Computed values

[r²SCAN] ZnSiPAs (Cc), (010) surface plane, 3.9 Å thick layer: mean distance to the nearest neighbour = 2.248 Å, distance between the film's outermost nuclei = 2.965 Å, shortest distance between two atoms = 2.157 Å
[r²SCAN] Li₉Bi₂Sb (Immm), (001) surface plane, 7.0 Å thick layer: mean distance to the nearest neighbour = 2.742 Å, distance between the film's outermost nuclei = 4.872 Å, shortest distance between two atoms = 2.659 Å